Simulation summary

A Ga-on-As antisite complexed with Ga-site Zn in zinc-blende GaAs (F-43m) (lowest formation energy configuration for each q) was studied in DD-r2SCAN (remark: the spin is unsure), where its relaxation volume at charge +1, Fermi level at the top of the valence band equals 8.4 Å³, its relaxation volume of the defect with charge +1, electron chemical potential at the CBM equals 26.6 Å³, its sensitivity of the defect formation energy to biaxial tensile strain in the (001) plane, charge state +1, electron chemical potential at the VBM equals -45 meV/%, its strain sensitivity of the defect formation energy under [110] uniaxial tensile stress, signed minimum over orientations (q = +1, Fermi level at VBM) equals -39 meV/% and its upper limit over orientations of the formation energy vs. tensile strain slope, uniaxial stress along [110], charge +1, Fermi energy at the valence band edge equals -5 meV/%.
Within r2SCAN meta-GGA, a substitutional Au impurity complexed with a substitutional Ga impurity in diamond cubic Si (lowest formation energy configuration for each q) (remark: the spin is unsure) is found to have a defect relaxation volume for q = 0 of 6.4 Å³, a dE_f/dε for biaxial strain in the (001) plane, tension positive, q = 0 of -49 meV/%, a strain derivative of the defect formation energy for uniaxial stress along [110] (tensile strain positive), charge state 0, minimum over defect orientations of -56 meV/% and a maximum ∂E_form/∂ε over orientations, uniaxial tension along [110] with lateral relaxation, charge state 0 of 10 meV/%.
Al-site Ge complexed with O-site N in alpha-Al2O3 (R-3c) (lowest formation energy configuration for each q) was studied in DD-r2SCAN (remark: not checked against measurements), where its defect relaxation volume for q = 0 equals 3.1 Å³, its dE_f/dε for biaxial strain in the (001) plane, tension positive, q = 0 equals -95 meV/%, its strain derivative of the defect formation energy for uniaxial stress along [100] (tensile strain positive), charge state 0, minimum over defect orientations equals -42 meV/% and its maximum ∂E_form/∂ε over orientations, uniaxial tension along [100] with lateral relaxation, charge state 0 equals -23 meV/%.
An I interstitial in TiSi (Pnma) (a further low-energy defect structure, host Si dislodged to an off-lattice position by I taking its site, 7 Ti and 4 Si around the I atom, which lies 0.10 Å from the closest ideal Si site) was studied in r2SCAN meta-GGA (remark: rough, from a coarse k-mesh), where its defect relaxation volume equals 33.4 Å³.
Ga-site Ca complexed with Ga-site Mg in β-Ga2O3 (lowest formation energy configuration for each q) was studied in HSE06 hybrid DFT (remark: not checked against measurements), where its defect relaxation volume for q = 0 equals 16.5 Å³, its dE_f/dε for biaxial strain in the (001) plane, tension positive, q = 0 equals -413 meV/% and its strain derivative of the defect formation energy under uniaxial tension along [100], charge state 0 equals -147 meV/%.
A C interstitial complexed with a missing vanadium atom in Al3V (I4/mmm) (Al3Ti-type structure) was studied in r2SCAN meta-GGA (remark: probably only metastable against splitting into two defects), where its ΔV_rel, 256-site supercell equals 6.1 Å³, its nearest defect atom–Al distance equals 1.95 Å and its offset of the C atom from the centre of the vacant lattice site equals 1.85 Å.
Hf-site Nb complexed with a missing O atom in monoclinic HfO2 (lowest formation energy configuration for each q) was studied in DD-r2SCAN (remark: not checked against measurements), where its relaxation volume at charge -1, Fermi level at the top of the valence band equals 1.4 Å³ and its relaxation volume of the defect with charge -1, electron chemical potential at the CBM equals 0.2 Å³.
As-site Si complexed with a H interstitial in c-BAs (lowest formation energy configuration for each q) was studied in DD-r2SCAN (remark: the pair may not be bound; not checked against measurements), where its relaxation volume at charge -2, Fermi level at the top of the valence band equals 4.9 Å³, its relaxation volume of the defect with charge -2, electron chemical potential at the CBM equals 7.0 Å³, its lowest (most negative or least positive) strain derivative of the formation energy among defect orientations, (001) biaxial tension, charge state -2, Fermi level at the valence band maximum equals -70 meV/%, its (dE_f/dε_∥)_max over orientations, (001) biaxial strain, tension positive, q = -2, E_F = E_VBM equals -68 meV/%, its strain sensitivity of the defect formation energy under [110] uniaxial tensile stress, signed minimum over orientations (q = -2, Fermi level at VBM) equals -59 meV/% and its upper limit over orientations of the formation energy vs. tensile strain slope, uniaxial stress along [110], charge -2, Fermi energy at the valence band edge equals -8 meV/%.
Within DFT (PBEsol), a N interstitial in cubic TaC (in the lowest-lying minimum on its diffusion path) (remark: not checked against measurements) is found to have a defect relaxation volume of 10.3 Å³.
Zn-site Pb in zinc-blende ZnS (lowest formation energy configuration for each q) was studied in HSE06 hybrid DFT (remark: not checked against measurements), where its defect relaxation volume for q = 0 equals 24.1 Å³, its dE_f/dε for biaxial strain in the (001) plane, tension positive, q = 0 equals -93 meV/% and its strain derivative of the defect formation energy under uniaxial tension along [110], charge state 0 equals -47 meV/%.
C-site N complexed with a N interstitial in 4H-SiC (lowest formation energy configuration for each q) was studied in HSE06 hybrid DFT (remark: the pair may not be bound; not checked against measurements), where its relaxation volume at charge +2, Fermi level at the top of the valence band equals 7.5 Å³, its relaxation volume of the defect with charge +2, electron chemical potential at the CBM equals 8.2 Å³, its sensitivity of the defect formation energy to biaxial tensile strain in the (001) plane, charge state +2, electron chemical potential at the VBM equals -262 meV/%, its strain sensitivity of the defect formation energy under [100] uniaxial tensile stress, signed minimum over orientations (q = +2, Fermi level at VBM) equals -144 meV/% and its upper limit over orientations of the formation energy vs. tensile strain slope, uniaxial stress along [100], charge +2, Fermi energy at the valence band edge equals -23 meV/%.
Within DD-r2SCAN, Si-site Zr complexed with a F interstitial in alpha-quartz SiO2 (lowest formation energy configuration for each q) (remark: not checked against measurements) is found to have a relaxation volume at charge -1, Fermi level at the top of the valence band of 46.6 Å³, a relaxation volume of the defect with charge -1, electron chemical potential at the CBM of 25.9 Å³, a sensitivity of the defect formation energy to biaxial tensile strain in the (001) plane, charge state -1, electron chemical potential at the VBM of -247 meV/%, a strain sensitivity of the defect formation energy under [100] uniaxial tensile stress, signed minimum over orientations (q = -1, Fermi level at VBM) of -154 meV/% and an upper limit over orientations of the formation energy vs. tensile strain slope, uniaxial stress along [100], charge -1, Fermi energy at the valence band edge of -61 meV/%.
N on O's site next to Na on Zn's site in wurtzite ZnO (P63mc) (in its lowest form at each charge) was studied in DD-r2SCAN (remark: not checked against measurements), where its relaxation volume at charge +2, Fermi level at the top of the valence band equals 24.6 Å³, its relaxation volume of the defect with charge +2, electron chemical potential at the CBM equals 29.5 Å³, its sensitivity of the defect formation energy to biaxial tensile strain in the (001) plane, charge state +2, electron chemical potential at the VBM equals -285 meV/%, its strain sensitivity of the defect formation energy under [100] uniaxial tensile stress, signed minimum over orientations (q = +2, Fermi level at VBM) equals -108 meV/% and its upper limit over orientations of the formation energy vs. tensile strain slope, uniaxial stress along [100], charge +2, Fermi energy at the valence band edge equals -55 meV/%.
C migration by the interstitial mechanism in ZrSi2 (Cmcm) (at the highest saddle for diffusion along [001], C next to 2 Si and 1 Zr, host Si displaced off the lattice sites) was studied in r2SCAN meta-GGA (remark: rough, from a coarse k-mesh), where its defect relaxation volume equals 11.5 Å³.
Within DFT (PBEsol), a He interstitial in hafnon (HfSiO4) (in the lowest-lying minimum on its diffusion path) (remark: not checked against measurements) is found to have a defect relaxation volume for q = 0 of 2.2 Å³.
Within HSE06 hybrid DFT, O-site N complexed with a missing Sc atom in cubic Sc2O3 (Ia-3) (lowest formation energy configuration for each q) (remark: not checked against measurements) is found to have a relaxation volume at charge +2, Fermi level at the top of the valence band of 4.6 Å³, a relaxation volume of the defect with charge +2, electron chemical potential at the CBM of 7.2 Å³, a lowest (most negative or least positive) strain derivative of the formation energy among defect orientations, (001) biaxial tension, charge state +2, Fermi level at the valence band maximum of -71 meV/%, a (dE_f/dε_∥)_max over orientations, (001) biaxial strain, tension positive, q = +2, E_F = E_VBM of -45 meV/%, a strain sensitivity of the defect formation energy under [110] uniaxial tensile stress, signed minimum over orientations (q = +2, Fermi level at VBM) of -50 meV/% and an upper limit over orientations of the formation energy vs. tensile strain slope, uniaxial stress along [110], charge +2, Fermi energy at the valence band edge of 16 meV/%.